At the LDA level, the polar Pca2₁ phase of ZrO<sub>2</sub> with 3.12 cat.% Ba and compensating vacancies on 1.56% of O sites (film orientation (111), biaxial strain 0%, alloy model: one Zr<sub>31</sub>BaO<sub>63</sub> SQS, domain state: single, tensor axes: 1 = long axis, 3 = P direction from the fluorite reference) (remark: not checked against measurements) shows an elastic stiffness constant C<sub>44</sub> of 84 GPa, an elastic stiffness constant C<sub>55</sub> of 87 GPa and an elastic stiffness constant C<sub>66</sub> of 117 GPa. At the CCSD(T)//ωB97X-D3(BJ) level, gaseous CClI (name: chloroiodomethylene) shows a vertical ionization potential of 9.22 eV and an AIE of 8.61 eV. At the RPBE//rev-vdW-DF2 level, the reaction IrH(PF3)4(g) + 5/2 [AlCl3]2(g) + 13 H2(g) → IrAl(s) + 4 AlF3(g) + 15 HCl(g) + 4 PH3(g) (remark: this method missed its lab check, putting depositions too far uphill) shows a reaction energy from total electronic energies of 6.64 eV, a Gibbs free energy of reaction at 200 °C and 1 bar partial pressure of each gas of 0.77 eV, a Gibbs free energy of reaction at 300 °C and 1 bar partial pressure of each gas of -0.43 eV and a Gibbs free energy of reaction at 400 °C and 1 bar partial pressure of each gas of -1.59 eV. According to r2SCAN+rVV10, Br-for-Se substitution in a freestanding 1T-phase HfSe<sub>2</sub> monolayer has a lowest-energy charge state for a mid-gap Fermi level of 1 e.